Formula & Symmetry & Case & Method & Result \\
\hline
InMg$_2$O$_6$Sb & R3 & - & r2SCAN+rVV10 & E$_{form}$ -2.3 eV/atom \\
InSe$_3$Ta & Pnma & - & hybrid DFT (HSE06) & theoretical minimum direct band gap 0.42 eV; theoretical band-gap energy (incl. SOC) 0.43 eV \\
N$_{10}$Si$_3$Ti$_8$ & R3m & - & DFT (r2SCAN) & mass density 4.63 g cm⁻³; energy relative to competing phases 74 meV/atom; cohesive energy of the solid 6.35 eV/atom; electronic density of states at the Fermi level N(E$_F$) 0.23 per eV per atom \\
HfO$_3$Tl$_2$ & Pnma & - & DFT (r2SCAN) & mass density 9.90 g cm⁻³; cohesive energy of the solid 5.40 eV/atom \\
Li$_2$N$_8$Sc$_2$Zr$_5$ & P3m1 & - & DFT (PBEsol) & modulus of rigidity (G) 145 GPa; Young's modulus of elasticity 350 GPa \\
N$_4$Tl$_3$Zr$_6$ & P6$_3$/mmc & - & DFT (r2SCAN) & E$_{form}$ -1.2 eV/atom \\
CsRuIr2As3 & C2/m & - & DFT (r2SCAN) & mass density 7.60 g cm⁻³; energy relative to competing phases 30 meV/atom; cohesive energy of the solid 4.77 eV/atom; electronic density of states at the Fermi level N(E$_F$) 0.21 per eV per atom \\
Ge$_2$Hf$_5$O$_{20}$Si$_3$ & I$\bar{4}$ & Ni in an interstitial position & r2SCAN, against HSE06's band edges & donor ionisation energy (E$_C$ − E$_D$) 2.14 eV; depth of the deepest CTL from the closest band edge 2.87 eV \\